Relaxed structures from a DFT study of S on N's site next to Si on B's site in BN (F-43m)

They can include metastable forms and reference structures, such as a clean host or a free molecule. Learned potentials proposed many of the starting structures, and made any amorphous part.

A periodic cell (B127N127SSi, charge +2), relaxed in DD-r2SCAN (22.4% exact exchange):
256
Lattice="-7.1836 7.1836 7.1836 7.1836 -7.1836 7.1836 7.1836 7.1836 -7.1836" pbc="T T T"
B 7.177 5.394 -5.388
N 4.491 4.497 -4.481
N 8.077 4.491 -4.488
N 6.284 6.288 -4.488
N 4.488 8.077 -4.485
B 3.596 3.592 -3.589
B 7.177 3.591 -3.585
B 5.386 5.392 -3.587
B 8.947 5.386 -3.593
B 3.596 7.181 -3.591
B 7.172 7.189 -3.595
B 5.384 8.977 -3.588
N 4.49 2.693 -2.693
N 9.832 4.446 -2.68
N 2.698 4.488 -2.695
N 6.284 4.49 -2.691
N 4.49 6.287 -2.692
N 8.075 6.287 -2.692
N 2.696 8.082 -2.692
N 6.283 8.081 -2.693
N 4.489 9.877 -2.691
B 1.812 3.578 -1.799
B 5.385 3.592 -1.795
B 8.941 3.554 -1.784
B 3.596 5.388 -1.798
B 7.172 5.384 -1.79
B 1.815 7.184 -1.794
B 5.385 7.183 -1.796
B 3.597 8.98 -1.794
B 1.815 10.795 -1.792
N 4.489 0.898 -0.899
N 11.672 0.896 -0.897
N 2.698 2.692 -0.902
N 6.28 2.692 -0.897
N 9.868 2.68 -0.889
N 0.918 4.472 -0.896
N 4.488 4.493 -0.901
N 8.067 4.482 -0.889
N 2.696 6.287 -0.897
N 6.283 6.286 -0.897
N 0.91 8.088 -0.891
N 4.49 8.079 -0.9
N 2.699 9.882 -0.895
N 0.901 11.679 -0.895
B 1.79 1.8 -0.01
B 5.384 1.799 -0.008
B 8.974 1.785 0.005
B 12.567 1.787 0.004
B 0.003 3.58 0.005
B 3.592 3.599 -0.01
B 7.171 3.587 0.005
B 10.761 3.553 0.037
B 1.813 5.385 0.006
B 5.384 5.391 -0.002
B 8.939 5.375 0.037
B 3.597 7.185 0.002
B 7.174 7.181 0.004
B 1.813 8.992 0.013
B 5.389 8.971 -0.008
B 0.011 10.794 0.013
B 0.072 7.185 0.074
N 11.674 -0.898 0.898
N 2.685 0.906 0.885
N 6.285 0.899 0.894
N 9.881 0.893 0.897
N 13.464 0.898 0.896
N 0.894 2.695 0.896
N 4.486 2.708 0.884
N 8.078 2.691 0.9
N 11.67 2.679 0.913
N -0.898 4.472 0.92
N 2.696 4.493 0.897
N 6.28 4.495 0.897
N 9.867 4.481 0.912
N 0.927 6.285 0.929
N 4.489 6.287 0.898
N 8.066 6.283 0.913
N -0.893 8.088 0.912
N 2.699 8.083 0.903
N 6.285 8.077 0.896
N 0.903 9.883 0.905
N 4.493 9.864 0.885
N -0.897 11.679 0.903
N 0.883 13.473 0.885
B 10.78 -1.794 1.797
B 1.757 0.011 1.759
B 5.39 0.003 1.765
B 8.996 -0.004 1.783
B 12.569 0 1.797
B -0.012 1.8 1.792
B 3.578 1.832 1.758
B 7.186 1.8 1.785
B 10.776 1.785 1.804
B -1.801 3.578 1.814
B 1.789 3.601 1.791
B 5.383 3.609 1.783
B 8.972 3.586 1.806
B 0.004 5.385 1.815
B 3.593 5.393 1.797
B 7.172 5.389 1.804
B -1.796 7.184 1.817
B 1.815 7.187 1.817
B 5.386 7.182 1.797
B 0.011 8.992 1.815
B 3.597 8.974 1.796
B -1.794 10.795 1.817
B 1.798 10.779 1.8
N 2.649 -0.885 2.651
N 6.324 -0.907 2.656
N 9.881 -0.9 2.693
N 0.883 0.906 2.687
N 4.48 0.937 2.656
N 8.102 0.899 2.676
N -0.904 2.692 2.7
N 2.684 2.707 2.686
N 6.285 2.716 2.677
N 9.879 2.692 2.698
N -2.697 4.488 2.7
N 0.895 4.493 2.698
N 4.487 4.495 2.693
N 8.079 4.493 2.698
N -0.899 6.287 2.698
N 2.7 6.288 2.702
N 6.28 6.285 2.698
N -2.694 8.082 2.698
N 0.901 8.083 2.701
N 4.491 8.081 2.695
N -0.897 9.882 2.701
N 2.694 9.874 2.696
B 5.534 -1.948 3.441
B 3.439 0.148 3.441
B 7.243 -0.004 3.546
B 5.382 1.857 3.546
B 8.997 -1.806 3.582
B 1.756 1.832 3.579
B 8.997 1.801 3.589
B -3.591 3.592 3.598
B -0.012 3.599 3.594
B 3.58 3.61 3.582
B 7.187 3.611 3.589
B -1.8 5.388 3.598
B 1.795 5.393 3.595
B 5.384 5.393 3.593
B -3.593 7.181 3.598
B 0 7.185 3.599
B 3.595 7.183 3.597
B 7.18 7.181 3.596
B -1.796 8.98 3.599
B 1.794 8.974 3.599
B 5.392 8.969 3.589
B 3.589 10.744 3.591
S 4.42 -0.966 4.422
N 6.388 1.002 4.407
N 6.324 -2.733 4.482
N 8.09 -0.901 4.488
N 2.654 0.937 4.482
N 0.882 2.708 4.488
N 4.486 2.703 4.488
N 8.11 2.724 4.49
N -4.483 4.497 4.493
N -0.903 4.493 4.49
N 2.691 4.495 4.489
N 6.285 4.493 4.491
N -2.694 6.287 4.492
N 0.896 6.287 4.491
N 4.49 6.287 4.492
N 8.08 6.286 4.492
N -4.487 8.078 4.49
N -0.902 8.079 4.492
N 2.693 8.081 4.493
N 6.284 8.08 4.491
N 0.883 9.864 4.495
N 4.49 9.872 4.492
B 5.39 -3.624 5.391
B 7.243 -1.843 5.384
B 1.763 0.003 5.391
B -0.01 1.799 5.386
B 3.544 1.857 5.384
B 7.255 1.869 5.39
B -1.797 3.592 5.387
B 1.781 3.609 5.385
B 5.387 3.612 5.389
B -3.589 5.392 5.388
B -0.003 5.391 5.386
B 3.591 5.393 5.386
B 7.183 5.394 5.39
B -1.798 7.183 5.387
B 1.795 7.182 5.388
B 5.386 7.183 5.388
B -3.59 8.977 5.386
B -0.01 8.971 5.391
B 3.587 8.969 5.394
B 3.439 -1.948 5.536
Si 5.554 0.167 5.556
N 6.285 -4.495 6.287
N 4.48 -2.733 6.326
N 2.654 -0.907 6.326
N 0.892 0.899 6.287
N -0.899 2.692 6.282
N 2.674 2.716 6.287
N 6.291 2.707 6.293
N -2.693 4.49 6.286
N 0.895 4.495 6.282
N 4.489 4.493 6.287
N -4.49 6.288 6.286
N -0.899 6.286 6.285
N 2.696 6.285 6.282
N 6.282 6.287 6.284
N 0.894 8.077 6.287
N 6.388 -0.982 6.39
N 4.405 1.002 6.39
B 5.382 -1.843 7.245
B 3.544 -0.004 7.245
B 1.783 1.8 7.188
B -3.587 3.591 7.179
B 0.003 3.587 7.173
B 3.587 3.611 7.189
B -5.39 5.394 7.179
B -1.792 5.384 7.174
B 1.802 5.389 7.174
B 5.388 5.394 7.185
B -3.597 7.189 7.174
B 0.002 7.181 7.176
B 3.594 7.181 7.182
B 7.174 7.186 7.176
B 5.388 1.869 7.257
N 4.486 -0.901 8.092
N 2.674 0.899 8.104
N 0.898 2.691 8.08
N 4.488 2.724 8.112
N -4.49 4.491 8.079
N -0.891 4.482 8.069
N 2.696 4.493 8.081
N -2.694 6.287 8.077
N 0.911 6.283 8.068
B -1.786 3.554 8.943
B -3.595 5.386 8.949
B 0.035 5.375 8.941
B 3.58 -1.806 8.999
B 1.781 -0.004 8.998
B 0.003 1.785 8.976
B 3.587 1.801 8.999
B 1.804 3.586 8.974
N -2.682 4.446 9.834
N 2.691 -0.9 9.883
N 0.895 0.893 9.883
N -0.891 2.68 9.87
N 2.696 2.692 9.881
N 0.91 4.481 9.869
B 1.795 -1.794 10.782
B 1.802 1.785 10.777
B 0.035 3.553 10.763
N 0.911 2.679 11.672
B 1.795 0 12.571
B 0.002 1.787 12.569
N 0.894 0.898 13.466

A periodic cell (B127N127SSi, charge +1, net moment 1 μB), relaxed in DD-r2SCAN (22.4% exact exchange):
256
Lattice="-7.1836 7.1836 7.1836 7.1836 -7.1836 7.1836 7.1836 7.1836 -7.1836" pbc="T T T"
B 7.177 5.393 -5.387
N 4.49 4.498 -4.481
N 8.079 4.492 -4.487
N 6.283 6.288 -4.487
N 4.489 8.078 -4.486
B 3.594 3.593 -3.589
B 7.177 3.592 -3.586
B 5.385 5.392 -3.587
B 8.956 5.387 -3.592
B 3.594 7.183 -3.591
B 7.172 7.187 -3.594
B 5.384 8.977 -3.587
N 4.489 2.694 -2.692
N 2.697 4.488 -2.694
N 6.283 4.491 -2.691
N 9.841 4.454 -2.681
N 4.489 6.287 -2.692
N 8.073 6.286 -2.693
N 2.698 8.083 -2.695
N 6.282 8.081 -2.692
B 1.813 3.576 -1.796
B 5.385 3.592 -1.796
B 8.947 3.561 -1.787
B 3.594 5.388 -1.796
B 7.172 5.385 -1.791
B 1.815 7.187 -1.792
B 5.384 7.183 -1.796
B 3.595 8.981 -1.795
B 1.811 10.791 -1.795
N 2.7 2.688 -0.901
N 6.281 2.692 -0.898
N 9.869 2.68 -0.891
N 0.926 4.461 -0.895
N 4.489 4.493 -0.901
N 8.067 4.482 -0.891
N 2.698 6.284 -0.896
N 6.282 6.287 -0.898
N 0.936 8.088 -0.891
N 4.489 8.079 -0.899
N 2.702 9.885 -0.896
N 0.904 11.682 -0.896
B 1.792 1.797 -0.008
B 5.385 1.799 -0.008
B 8.975 1.787 0.002
B 12.568 1.787 0.004
B 0.005 3.578 0.007
B 3.592 3.598 -0.008
B 7.173 3.589 0.002
B 10.763 3.555 0.032
B 1.81 5.384 0.007
B 5.384 5.391 -0.002
B 8.942 5.376 0.032
B 0.044 7.195 0.046
B 3.595 7.184 0.003
B 7.174 7.182 0.004
B 1.816 8.988 0.009
B 5.387 8.972 -0.006
B 0.007 10.797 0.009
N 11.673 -0.897 0.899
N 2.685 0.904 0.885
N 6.286 0.9 0.892
N 9.883 0.894 0.893
N 13.465 0.897 0.897
N 0.896 2.691 0.898
N 4.487 2.707 0.883
N 8.08 2.693 0.896
N 11.67 2.678 0.912
N -0.897 4.461 0.928
N 2.697 4.491 0.899
N 6.28 4.497 0.893
N 9.868 4.482 0.91
N 0.925 6.284 0.927
N 4.489 6.286 0.899
N 8.065 6.284 0.912
N -0.893 8.088 0.938
N 2.702 8.083 0.906
N 6.283 8.078 0.897
N 0.902 9.883 0.904
N 4.492 9.867 0.888
N -0.898 11.682 0.906
N 0.886 13.473 0.888
B 10.777 -1.794 1.798
B 1.764 0.008 1.766
B 5.389 0.002 1.767
B 8.997 -0.001 1.781
B 12.568 -0.001 1.797
B -0.01 1.797 1.794
B 3.579 1.827 1.76
B 7.189 1.802 1.783
B 10.776 1.787 1.803
B -1.798 3.576 1.815
B 1.791 3.599 1.793
B 5.386 3.61 1.781
B 8.975 3.588 1.804
B 0.005 5.384 1.812
B 3.593 5.391 1.798
B 7.173 5.39 1.803
B -1.794 7.187 1.817
B 1.811 7.183 1.813
B 5.386 7.182 1.797
B 0.007 8.988 1.818
B 3.596 8.975 1.797
B -1.797 10.791 1.813
B 1.797 10.777 1.799
N 6.323 -0.91 2.648
N 4.476 0.936 2.648
N 2.657 -0.886 2.659
N 9.88 -0.899 2.693
N 0.883 0.904 2.687
N 8.109 0.9 2.666
N -0.903 2.688 2.702
N 2.685 2.705 2.687
N 6.287 2.723 2.666
N 9.881 2.694 2.695
N -2.696 4.488 2.699
N 0.897 4.49 2.699
N 4.488 4.494 2.693
N 8.08 4.494 2.695
N -0.898 6.284 2.7
N 2.701 6.287 2.703
N 6.28 6.286 2.698
N -2.697 8.083 2.7
N 0.904 8.083 2.704
N 4.491 8.08 2.696
N -0.898 9.885 2.704
N 2.695 9.876 2.697
B 5.523 -1.929 3.459
B 7.233 0.004 3.536
B 3.457 0.137 3.459
B 5.391 1.847 3.536
B 8.99 -1.801 3.587
B 1.758 1.827 3.581
B 8.993 1.803 3.589
B -3.591 3.593 3.596
B -0.01 3.598 3.594
B 3.585 3.603 3.587
B 7.189 3.607 3.589
B -1.798 5.388 3.596
B 1.796 5.391 3.595
B 5.385 5.391 3.593
B -3.593 7.183 3.596
B 0.001 7.184 3.597
B 3.595 7.182 3.597
B 7.18 7.181 3.596
B -1.797 8.981 3.597
B 1.795 8.975 3.598
B 5.39 8.969 3.59
B 3.59 10.753 3.592
N 6.385 0.999 4.341
N 6.323 -2.74 4.478
S 4.478 -0.908 4.48
N 8.085 -0.899 4.489
N 2.646 0.936 4.478
N -2.694 2.694 4.491
N 0.881 2.707 4.489
N 4.487 2.699 4.489
N 8.108 2.722 4.489
N -4.483 4.498 4.492
N -0.903 4.493 4.491
N 2.691 4.494 4.49
N 6.286 4.495 4.489
N -2.694 6.287 4.491
N 0.897 6.286 4.491
N 4.49 6.286 4.492
N -4.488 8.078 4.491
N -0.901 8.079 4.491
N 2.694 8.08 4.493
N 6.284 8.079 4.492
N 0.886 9.867 4.494
N 4.489 9.87 4.491
B 5.389 -3.622 5.391
B 7.233 -1.853 5.393
B 1.765 0.002 5.391
B -0.01 1.799 5.387
B 3.534 1.847 5.393
B 7.228 1.841 5.4
B -1.798 3.592 5.387
B 1.779 3.61 5.388
B 5.39 3.612 5.392
B -3.589 5.392 5.387
B -0.004 5.391 5.386
B 3.591 5.391 5.388
B 7.184 5.392 5.389
B -1.798 7.183 5.386
B 1.795 7.182 5.388
B 5.386 7.181 5.388
B -3.589 8.977 5.386
B -0.008 8.972 5.389
B 3.588 8.969 5.392
B 3.457 -1.929 5.525
Si 5.661 0.275 5.663
N 6.286 -4.497 6.288
N 4.476 -2.74 6.325
N 2.646 -0.91 6.325
N 0.89 0.9 6.288
N -0.9 2.692 6.283
N 2.664 2.723 6.289
N 6.291 2.733 6.293
N -2.693 4.491 6.285
N 0.891 4.497 6.282
N 4.487 4.495 6.288
N -4.489 6.288 6.285
N -0.9 6.287 6.284
N 2.696 6.286 6.282
N 6.282 6.286 6.284
N -2.694 8.081 6.284
N 0.895 8.078 6.285
N 4.49 8.079 6.286
N 6.385 -1.048 6.387
N 4.338 0.999 6.387
B 5.391 -1.853 7.235
B 3.534 0.004 7.235
B 1.781 1.802 7.191
B 5.398 1.841 7.23
B -3.588 3.592 7.18
B 0 3.589 7.175
B 3.587 3.607 7.191
B -5.389 5.393 7.18
B -1.793 5.385 7.174
B 1.801 5.39 7.175
B 5.387 5.392 7.186
B -3.596 7.187 7.174
B 0.002 7.182 7.176
B 3.594 7.181 7.182
B 7.175 7.184 7.177
N 4.487 -0.899 8.087
N 2.664 0.9 8.111
N 0.894 2.693 8.082
N 4.487 2.722 8.11
N -4.489 4.492 8.081
N -0.893 4.482 8.069
N 2.693 4.494 8.082
N -2.695 6.286 8.075
N 0.91 6.284 8.067
B -1.789 3.561 8.949
B 0.03 5.376 8.944
B 3.585 -1.801 8.992
B 1.779 -0.001 8.999
B 0 1.787 8.977
B 3.587 1.803 8.995
B 1.802 3.588 8.977
B -3.594 5.387 8.958
N -2.683 4.454 9.843
N 2.691 -0.899 9.882
N 0.891 0.894 9.885
N -0.893 2.68 9.871
N 2.693 2.694 9.883
N 0.908 4.482 9.87
B 1.796 -1.794 10.779
B 1.801 1.787 10.778
B 0.03 3.555 10.765
N 0.897 -0.897 11.675
N 0.91 2.678 11.672
B 1.795 -0.001 12.57
B 0.002 1.787 12.57
N 0.895 0.897 13.467

A periodic cell (B127N127SSi), relaxed in DD-r2SCAN (22.4% exact exchange):
256
Lattice="-7.1836 7.1836 7.1836 7.1836 -7.1836 7.1836 7.1836 7.1836 -7.1836" pbc="T T T"
N 6.283 8.075 -6.283
B 7.179 5.394 -5.387
N 8.078 4.499 -4.488
N 6.28 6.287 -4.488
B 7.172 3.615 -3.586
B 5.378 5.395 -3.589
B 7.183 7.178 -3.59
B 5.378 8.964 -3.592
N 4.482 2.695 -2.694
N 8.076 2.713 -2.684
N 6.283 4.5 -2.691
N 4.482 6.286 -2.692
N 6.284 8.071 -2.693
B 7.178 1.799 -1.795
B 10.776 1.821 -1.774
B 5.389 3.59 -1.803
B 8.98 3.603 -1.791
B 3.582 5.383 -1.797
B 7.189 5.391 -1.799
B 5.391 7.182 -1.806
B 3.593 8.993 -1.813
N 8.078 0.899 -0.897
N 11.672 0.899 -0.892
N 2.702 2.66 -0.915
N 6.288 2.69 -0.9
N 9.878 2.706 -0.889
N 4.499 4.475 -0.91
N 8.085 4.494 -0.897
N 2.674 6.278 -0.891
N 6.296 6.284 -0.908
N 4.502 8.085 -0.921
N 2.705 9.934 -0.937
B 1.799 9.062 -0.087
B 0.004 -0.001 0.006
B 7.181 -0.004 0.004
B 10.77 0.003 0.004
B 1.8 1.78 -0.003
B 5.401 1.775 -0.003
B 8.979 1.799 0.002
B 12.568 1.79 0.003
B 3.63 3.521 -0.026
B 7.19 3.588 -0.005
B 1.813 5.231 -0.013
B 5.413 5.378 -0.03
B 3.609 7.188 -0.046
B 0.022 7.494 0.023
N 2.758 8.172 0.783
N 0.9 -0.896 0.901
N 4.489 -0.9 0.903
N 8.077 -0.897 0.9
N 11.664 -0.893 0.899
N 2.697 0.887 0.9
N 6.294 0.888 0.898
N 9.87 0.895 0.898
N 0.9 2.67 0.901
N 4.519 2.654 0.892
N 8.085 2.693 0.895
N 11.659 2.677 0.899
N 2.772 4.366 0.861
N 6.295 4.482 0.888
N 4.524 6.273 0.858
N 0.883 9.917 0.884
N 0.969 5.794 0.97
Si 1.368 7.325 1.37
B 3.716 5.244 1.665
B 3.593 -1.794 1.8
B 7.181 -1.794 1.801
B 10.761 -1.785 1.8
B 1.799 -0.006 1.801
B 5.392 -0.007 1.8
B 8.974 0.001 1.798
B 12.565 -0.001 1.798
B -0.004 1.78 1.801
B 3.603 1.772 1.797
B 7.191 1.789 1.795
B 10.767 1.79 1.794
B 1.809 3.534 1.81
B 5.418 3.557 1.787
B 8.983 3.597 1.789
B -0.015 5.231 1.815
B 7.189 5.389 1.785
B 5.401 7.184 1.788
B 3.6 9.008 1.778
B -0.089 9.062 1.801
B 1.787 10.792 1.788
N 4.49 -2.691 2.698
N 8.079 -2.689 2.699
N 11.655 -2.675 2.697
N 2.698 -0.899 2.699
N 6.287 -0.899 2.698
N 9.868 -0.893 2.697
N 0.898 0.887 2.698
N 4.494 0.888 2.696
N 8.083 0.899 2.693
N 11.664 0.891 2.694
N -0.916 2.66 2.704
N 2.703 2.662 2.705
N 6.298 2.685 2.688
N 9.877 2.698 2.687
N 4.527 4.449 2.685
N 8.082 4.502 2.678
N -0.892 6.278 2.676
S 2.674 6.288 2.676
N 6.286 6.287 2.687
N 4.517 8.113 2.695
N -0.938 9.934 2.707
N 2.685 9.881 2.686
N 0.859 4.366 2.774
N 0.781 8.172 2.76
B 3.592 -3.586 3.593
B 7.187 -3.584 3.598
B 10.766 -3.587 3.592
B 1.799 -1.794 3.594
B 5.392 -1.794 3.604
B 8.973 -1.792 3.598
B 3.6 -0.006 3.601
B 7.182 0.004 3.596
B 10.768 0.002 3.592
B 1.795 1.772 3.605
B 5.388 1.79 3.589
B 8.978 1.808 3.582
B -0.028 3.521 3.632
B 3.593 3.566 3.595
B 7.188 3.609 3.572
B -1.798 5.383 3.583
B 5.403 5.388 3.588
B -0.048 7.188 3.61
B -1.815 8.993 3.595
B 1.776 9.008 3.602
B 1.664 5.244 3.717
B 3.706 7.291 3.707
N 4.492 -4.481 4.493
N 2.697 -2.691 4.492
N 6.29 -2.687 4.501
N 9.872 -2.698 4.488
N 0.901 -0.9 4.49
N 4.499 -0.896 4.5
N 8.08 -0.891 4.494
N 2.694 0.888 4.496
N 6.281 0.91 4.479
N 9.877 0.908 4.483
N -2.696 2.695 4.483
N 0.89 2.654 4.52
N 4.487 2.693 4.489
N 8.08 2.737 4.452
N 2.684 4.449 4.528
N -0.912 4.475 4.5
N 6.285 4.502 4.48
N -2.693 6.286 4.483
N 0.856 6.273 4.525
N 4.522 6.294 4.524
N -0.923 8.085 4.503
N 2.693 8.113 4.518
B 7.173 1.851 5.329
B 5.393 -3.584 5.394
B 8.977 -3.623 5.368
B 3.602 -1.794 5.394
B 7.195 -1.781 5.418
B 1.798 -0.007 5.393
B 5.409 0.005 5.41
B 8.961 0.022 5.377
B -0.004 1.775 5.402
B 3.587 1.79 5.39
B -1.805 3.59 5.391
B 1.786 3.557 5.42
B 5.38 3.608 5.381
B 8.98 3.626 5.359
B -3.591 5.395 5.38
B -0.032 5.378 5.414
B 3.587 5.388 5.405
B 7.185 5.397 5.383
B -1.808 7.182 5.392
B 1.787 7.184 5.402
B 5.41 7.188 5.411
B -3.594 8.964 5.38
N 8.078 1.02 6.174
N 6.281 -4.507 6.283
N 8.087 -2.761 6.251
N 4.5 -2.687 6.291
N 2.697 -0.899 6.288
N 6.322 -0.863 6.324
N 0.897 0.888 6.295
N 4.478 0.91 6.283
N -0.902 2.69 6.29
N 2.686 2.685 6.3
N 6.266 2.73 6.268
N -2.693 4.5 6.285
N 0.887 4.482 6.297
N 4.479 4.502 6.286
N 8.079 4.507 6.275
N -4.489 6.287 6.282
N -0.91 6.284 6.297
N 2.685 6.287 6.288
N 6.293 6.291 6.294
N -6.285 8.075 6.285
N -2.695 8.071 6.285
B 3.597 -3.584 7.188
B 7.177 -3.622 7.178
B 1.8 -1.794 7.183
B 5.417 -1.781 7.196
B 0.003 -0.004 7.183
B 3.595 0.004 7.183
B -1.796 1.799 7.179
B 1.793 1.789 7.193
B 5.328 1.851 7.175
B -3.588 3.615 7.174
B -0.007 3.588 7.192
B 3.57 3.609 7.19
B 7.168 3.619 7.17
B -5.388 5.394 7.18
B -1.8 5.391 7.19
B 1.783 5.389 7.19
B 5.381 5.397 7.186
B -3.592 7.178 7.184
N 6.249 -2.761 8.088
N 2.697 -2.689 8.08
N 0.898 -0.897 8.078
N 4.493 -0.891 8.081
N -0.899 0.899 8.079
N 2.692 0.899 8.084
N 6.172 1.02 8.08
N -2.685 2.713 8.077
N 0.894 2.693 8.086
N 4.451 2.737 8.081
N -4.49 4.499 8.08
N -0.899 4.494 8.086
N 2.677 4.502 8.084
N 6.273 4.507 8.081
B 5.367 -3.623 8.978
B 3.597 -1.792 8.975
B 1.797 0.001 8.976
B 5.375 0.022 8.963
B 0 1.799 8.981
B 3.581 1.808 8.979
B -1.792 3.603 8.981
B 1.788 3.597 8.984
B 5.358 3.626 8.982
N 4.487 -2.698 9.873
N 2.695 -0.893 9.87
N 0.896 0.895 9.872
N 4.481 0.908 9.879
N -0.891 2.706 9.88
N 2.685 2.698 9.878
B 3.591 -3.587 10.768
B 1.798 -1.785 10.762
B 0.002 0.003 10.771
B 3.59 0.002 10.769
B -1.776 1.821 10.778
B 1.792 1.79 10.769
N 2.695 -2.675 11.656
N 0.897 -0.893 11.666
N -0.893 0.899 11.673
N 2.693 0.891 11.665
N 0.898 2.677 11.661
B 1.796 -0.001 12.567
B 0.002 1.79 12.569
